Ga2Al3B3As8 (space group P-6m2) by v2-sregTM → computed band gap 0.00 eV
Sc2ZrPd (space group P4/mmm), under biaxial strain of -1% in the (001) plane by r²SCAN (remark: doubtful: the average over energy may be far from the value at the Fermi level itself, and can even change the other way) → density of states within about 0.2 eV of the Fermi level 1.071 states/eV per atom